DFT results

With r2SCAN-D4/SMD//B3LYP-D4 with 12 explicit outer waters, we obtain for the aqueous equilibrium [Pd(C3H4N2)(H2O)3]²⁺ ⇌ [Pd(C3H4N2)(OH)(H2O)2]⁺ + H⁺ (ligand, in any protonation state: imidazole) (remark: the same calculation in ωB97M-V/SMD missed its lab check; the method's mean absolute error on like measurements is 2.6 log units; a structure keeps a stray imaginary mode) a pK_a at 25 °C of 2.7.
With HSE06 on r2SCAN geometries, we obtain for a Zn atom (neighbours O at 1.93, 1.95 and 1.98 Å; H at 1.70 Å; nearest metal Ga at 3.07 Å; 1.7 Å from the defect) at an O vacancy holding two H (charge 0; as two H on metals; the missing O was bonded to 2 In and 1 Zn; nearest metals In at 2.0 Å, Zn at 2.1 Å, In at 2.1 Å, Zn at 3.6 Å and Zn at 3.6 Å) in InGaZnO4 (amorphous, low density, 5.53 g/cm³) (remark: such values missed their lab check; a learned potential made the glass) a ⁶⁷Zn quadrupole coupling C_Q (eQV_zz/h) of -6.7 MHz and an electric field gradient asymmetry parameter of 0.88.
Calculations on w-AlN with 6.25% O on the anion sublattice and 2.08% compensating vacancies on the cation sublattice (monodomain state, Al47N45O3 cell at its equilibrium lattice parameters) with DFT-LDA (remark: the same calculation in r2SCAN+rVV10 missed its lab check) yield a d33 piezoelectric coefficient of 6.3 pm/V, a d31 piezoelectric coefficient of -2.7 pm/V, a d15 piezoelectric coefficient of -3.3 pm/V and a piezoelectric strain coefficient d33,f of a laterally clamped film, along c of 4.57 pm/V.
Calculations on a gain peak (mostly the O-H stretch of hydrogen-bonded OH bonded to two Al and Hf; the higher in wavenumber of 2 such) in the infrared difference spectrum (after less before, reacting groups only, field normal to the surface, 20 cm-1 line width) of the step O-H* + HfI4 → O-HfI3* + HI on hydroxyl-covered (0001) face of alpha-Al2O3 with 15.3 bridged OH groups/nm² (lateral cell size 1.4 nm²) with r2SCAN+rVV10 (remark: not checked against measurements; the product may have lower forms) yield an increase in infrared intensity per cell (equivalent single line of the same height) of 7.7 km/mol.
With HSE06-D3(BJ)//r2SCAN+rVV10, we obtain for tricarbonyl(trimethylenemethane)ruthenium adsorbed on a full inhibitor layer of trimethoxy(propyl)silane (bound by Si(nPr)(OMe)3 + H* → SiC5H13O2* + CH4O; 2.8 per nm²) on amorphous SiO2 surface with an OH density of 4.1 nm⁻² (lateral cell area: 1.45 nm²) (remark: not checked against measurements; one patch of a glass that a learned potential made; the slab has a lower form) a molecular E_ads, negative for exothermic adsorption of -0.46 eV.
With PBEsol on r2SCAN+rVV10 geometries, we obtain for a shorted capacitor of polar (Pca21) HfO2 (001) between W(110) electrodes (6 cation planes thick, bcc W strained to fit the film, abrupt single-domain model, polarization counted from cubic fluorite) (remark: the same calculation in HSE06 missed its lab check; the film is so thin that its interfaces distort its middle) an electron barrier Φe at the interface with negative bound polarization charge of 1.63 eV, an EC − EF at the interface that the polarisation points towards of 1.86 eV, a p-type SBH (polarization away from the interface) of 2.81 eV and a Schottky barrier for holes ΦBp (P toward the contact) of 2.57 eV.
With r2SCAN+rVV10, we obtain for the ligand transfer F* + AlCl(CH3)2 → Cl* + AlF(CH3)2, which hands Cl to a top Zr atom (originally bonded to 5 F and 3 O) on ZrO2(-111) (monoclinic, fluorinated surface, 18.0 F/nm²) (lateral cell area of 1.33 nm²) (remark: not checked against measurements; other bonds change too; the product has a lower form; the starting site has a lower form; the surface is metastable, as it has a lower form) an energy of reaction between the separated reactants and the separated products of 0.98 eV and an E_des of the gaseous product of 2.40 eV.
Calculations on GaN (P63mc) with Be on 2.08% of the Ga sites (9.2×10²⁰ cm⁻³) (periodic array of neutral dopants, at the undoped r2SCAN lattice, no spin-orbit coupling) with HSE06 on r2SCAN geometries (remark: this method missed its lab check) yield a Burstein–Moss shift of the undoped host at the same hole concentration in the rigid-band approximation of 0.245 eV, an optical effective mass of the undoped host at the same hole concentration in the rigid-band approximation of 1.38 m₀ and a rigid-band unscreened plasma energy of the pristine host at equal hole density of 0.957 eV.
Calculations on a C atom (bonded to H, 2 C and Ru; one of 4 alike) of intact adsorbed tricarbonyl(1,3-cyclohexadiene)ruthenium on clean RuAl(110) slab (adsorption density 1.00 nm⁻²) with r2SCAN on r2SCAN+rVV10 geometries yield a Bader atomic charge q(C) in the electronic ground state of -0.14 e, a Bader charge of C with the core hole (hole charge included) of -1.17 e, an adsorbate's uptake of Bader electrons in response to core ionisation (overstates the charge transfer) of 0.79 and a range of initial-state C 1s core-level shifts among like atoms (max − min) of 0.27 eV.
With ωB97M-V//ωB97X-D3(BJ), we obtain for gaseous RhBr2 (name: rhodium dibromide) (remark: the doublet is spin-contaminated, so the true gap may differ much) a change in electronic energy from quartet to doublet of 0.44 eV.
Calculations on Co replacing Hf in monoclinic hafnia (charge 0, spin 5/2, about C1 symmetry, nucleus: O with 2 Hf at 2.01 to 2.02 Å and 1 Co at 2.06 Å, 2.06 Å from the atom with the most spin) with r2SCAN on HSE06 geometries (remark: a lower, rearranged state exists) yield an oxygen-17 quadrupole coupling constant (QCC) of -1.87 MHz and an integrated spin magnetization in the atom's Voronoi volume of 0.136 electrons.
Calculations on the reaction CH2CH* → C2H2* + H* on Rh(211) with rev-vdW-DF2 (remark: this method missed its lab check) yield an Ea from the adsorbed reactant of 0.35 eV.
With rev-vdW-DF2//r2SCAN+rVV10, we obtain for the reaction SiCl3CH3(g) → SiCl2CH3* + Cl* (dissociative adsorption; SiCl2CH3 goes to the C atom and Cl to the Si atom) at an atom of a step's edge and a top atom bonded to it (bare C and bare Si) on otherwise H-terminated 4H-SiC(0001) with bilayer steps (2.62 nm² slab cell) (remark: not checked against measurements) an E_ads of the unreacted molecule (negative = bound) of -0.68 eV and an E(product) − E(separated reactants) of -1.87 eV.
With r2SCAN+rVV10, we obtain for the etch step *NH2 + *NH → *N + NH3(g) (NH3 forming from NH2 and a neighbouring NH; once the site has reacted with 3 HF) on bare GaN(10-10) (0.99 nm² cell) (remark: the initial surface may have a lower form) a zero-point correction to the activation barrier of -0.18 eV and a zero-point correction to the reaction energy (to the separated products) of -0.17 eV.
Calculations on an O atom (bonded to 3 In; to 4 In without the defect; 2.98 Å from the defect) at an O vacancy (charge +2; the missing O was bonded to 3 In and 1 Zn; nearest metals Zn at 2.1 Å, In at 2.2 Å, In at 2.8 Å, In at 2.9 Å and Ga at 3.1 Å) in amorphous phase of In-Ga-Zn-O with 2:1:1 cation stoichiometry with DFT (r2SCAN) (remark: not checked against measurements; a learned potential made the glass; includes a lasting rearrangement of the glass; without the cell's charged background, about 0.2 eV higher per unit of positive charge; with the core hole its sign may differ) yield an initial-state oxygen 1s core-electron binding energy minus its mean value in the film without defects of -0.13 eV and an O 1s binding energy shift in the initial-state approximation, relative to the same atom without the defect of -0.16 eV.
With harmonic transition-state theory on optB88-vdW//rev-vdW-DF2, we obtain for the reaction Ir(acac)* + O* → Ir* + CH3C(O)2CHC(CH3)O* on Ir(211) (acac: acetylacetonate) (remark: the same calculation in rev-vdW-DF2 missed its lab check on barriers; the barrier may be too low, as DFT didn't follow the whole path; only an estimate, as no saddle converged) a 200 °C forward rate constant per site at unit coverages, log10(k/s⁻¹) of -2.8, a 300 °C forward rate constant per site at unit coverages, log10(k/s⁻¹) of 0.0, a 400 °C forward rate constant per site at unit coverages, log10(k/s⁻¹) of 2.0 and a log10 of the reverse reaction rate per site in s⁻¹ at unit coverages and 300 °C of 10.5.
With ωB97M-V//ωB97X-D3(BJ), we obtain for F loss from GeFI2⁺ to give GeI2⁺ in the gas phase (remark: not checked against measurements) a D(0 K) of 4.29 eV.
With harmonic transition-state theory on RPBE//rev-vdW-DF2, we obtain for the reaction CHCHCCHCHC* + O* → CCHCHCCHC* + OH* on the Ru(10-11) surface a 200 °C forward rate constant per site at unit coverages, log10(k/s⁻¹) of -2.1, a 300 °C forward rate constant per site at unit coverages, log10(k/s⁻¹) of 0.6, a 400 °C forward rate constant per site at unit coverages, log10(k/s⁻¹) of 2.5 and a log10 of the reverse reaction rate per site in s⁻¹ at unit coverages and 300 °C of 1.4.
Calculations on the gas-phase DEA reaction GeI3 + e⁻ → GeI2⁻ + I with ωB97M-V//ωB97X-D3(BJ) (remark: not checked against measurements) yield a reaction threshold energy from thermochemistry at 0 K of -0.95 eV.
Calculations on the reaction OH* + aniline → NHPh* + H2O (surface group's replacement) on hydroxylated bixbyite In2O3(111) with 3.4×10¹⁴ cm⁻² bridging OH groups (1.78 nm² slab cell) with r2SCAN+rVV10 yield a qB(reacting O, TS) of -1.22 e, a qB(reacting N, TS) of -1.23 e and a qB(reacting H, TS) of 0.58 e.
With optB88-vdW//rev-vdW-DF2, we obtain for C4* (star) → CCC* + C* on Al3Ta(110) (Al-terminated) (star-C4: three bare carbon atoms around a fourth) (remark: not checked against measurements) a reaction energy E_rxn, non-interacting separate adsorbates of -0.51 eV.
With HSE06-D3//r2SCAN+rVV10, we obtain for AlMe3 adsorbed on Si(111), with one OH on each top Si atom (coverage 0.87 × 10¹⁴ cm⁻², molecular state) (remark: not checked against measurements; an idealized termination; counts from the monomer, though the vapour can be largely dimers) an adsorption energy, negative when adsorption is favourable of -1.15 eV.
Calculations on (cyclopentadienyl)tris(dimethylamido)hafnium adsorbed on β-Si3N4(0001) with 6.0 OH and 6.0 NH per nm² (1.50 nm² cell, gas at 10 Pa) with transition-state theory on optB88-vdW//r2SCAN+rVV10 (remark: not checked against measurements; the slab has a lower form) yield a log10 of the equilibrium fractional coverage by the intact molecule at 250 °C, ignoring reactions of -7.4.
Calculations on the gas-phase dissociative ionization e⁻ + HfH(NMe2)3 → Hf(NMe2)3⁺ + H + 2 e⁻ with PBE0-D3(BJ)//ωB97X-D3(BJ) (remark: not checked against measurements) yield a reaction threshold energy from thermochemistry at 0 K of 8.65 eV.
Calculations on the aqueous equilibrium [Fe(H2O)6]³⁺ + HS⁻ ⇌ [Fe(HS)(H2O)5]²⁺ + H2O (ligand, in any protonation state: sulfide) with ωB97M-V/SMD//B3LYP-D4 with 12 explicit outer waters (remark: this method missed its lab check; the method's mean absolute error on like measurements is 1.8 log units) yield a log10 K_assoc at T = 25 °C of 6.3 and a ΔG° of reaction at 25 °C of -36.0 kJ/mol.
With r2SCAN+rVV10//rev-vdW-DF2, we obtain for the reaction Cu(hfac)(cod)* + H* → Cu(cod)* + Hhfac* on Al-terminated θ-CuAl2(001) (Hhfac: hexafluoroacetylacetone (enol), cod: 1,5-cyclooctadiene, hfac: hexafluoroacetylacetonate) (remark: this method puts whole depositions too far uphill; a bond is so stretched that an adsorbate may be little more than its pieces) a reaction energy E_rxn, non-interacting separate adsorbates of -1.12 eV.
Calculations on the Σ3 (110) twist grain boundary in fluorite CoSi2 with LAK + Landauer transport (remark: the same calculation in r2SCAN missed its lab check on pure metals' clean boundaries) yield a RA product of 1.88 fΩ m², an average electron reflection coefficient of 59.9 % and a Landauer–Büttiker conductance per unit area of 0.3184 ×10¹⁵ S/m².
Calculations on vacancy-compensated Nd-doped Pca2₁ HfO2, Nd on 12.5% of cation sites and vacancies on 3.12% of O sites (fully relaxed, single Hf28Nd4O62 SQS) with DFT (PBEsol) (remark: not checked against measurements; the polar phase is strongly distorted) yield an average high-frequency dielectric constant ε∞ of 5.04.
With PBE0-D3(BJ), we obtain for the gas-phase reaction Sb(SiMe3)3 + HF → Sb(SiMe3)2F + SiHMe3 (remark: not checked against measurements; the barrier from the reactants' complex may be much higher) a single-step enthalpy of the transition state relative to separated reactants at 298 K of 188.3 kJ/mol and an entropic term ΔS‡ of the one-step barrier at 298 K and 1 bar, measured from separated reactants of -125 J/(mol K).
Calculations on the gas-phase reaction PtF6 → PtF5 + F with r2SCAN-D4//PBE0-D3(BJ) (remark: not checked against measurements; spin-orbit coupling is treated only roughly) yield an enthalpy of reaction at 298 K of 271.7 kJ/mol.
With rev-vdW-DF2, we obtain for the loss of one F atom from adsorbed MoF2 to the Mo(110) surface, leaving MoF* and F*, at a nitrogen precoverage of 8.0 atoms per nm² (simulation cell of 1.12 nm² in the surface plane) (remark: this method missed its lab check on clean surfaces' barriers; the surface itself rearranges; only an estimate, as no saddle converged) an Ea from the adsorbed reactant of 0.26 eV, an activation barrier for the back reaction starting from separately adsorbed products of 0.15 eV and a transition-state energy relative to that on the clean surface, both referenced to the gas phase of -0.66 eV.
With DFT (r2SCAN), we obtain for an O atom (bonded to 3 In and 1 Zn; 2.78 Å from the defect) at an O vacancy (charge 0; the missing O was bonded to 3 In and 1 Zn; nearest metals In at 1.9 Å, In at 2.0 Å, In at 2.4 Å, Zn at 2.7 Å and Ga at 3.6 Å) in amorphous phase of In-Ga-Zn-O with 4:1:1 cation stoichiometry (remark: such values missed their lab check; a learned potential made the glass; it may ionize in a larger cell) a ¹⁷O quadrupolar coupling constant C_Q of -3.69 MHz and an electric field gradient asymmetry parameter of 0.26.